r2SCAN+rVV10 predicts that (Y, P)-codoped t-Hf<sub>0.5</sub>Zr<sub>0.5</sub>O<sub>2</sub> (P42/nmc) with dopants on 3.12% and 3.12% of cation sites, respectively (relaxed lattice parameters and positions (zero stress), one Hf<sub>15</sub>Zr<sub>15</sub>YPO<sub>64</sub> SQS, no configurational averaging) has a mean Z* of Y of 3.97 e, a mean Z* of Hf of 5.32 e, a mean Z* of Zr of 5.37 e, a mean Z* of P of 4.08 e and a mean Z* of O of -2.63 e.
r2SCAN+rVV10 gives tetragonal (P42/nmc) ZrO2 with Y on 3.12% of the cation sites, Gd on 3.12% of the cation sites and compensating vacancies on 1.56% of the O sites (stress-free, one quasi-random Zr30YGdO63 cell) a mean Z* of Y of 3.99 e, a mean Z* of Zr of 5.42 e, a mean Z* of Gd of 4.07 e and a mean Z* of O of -2.71 e.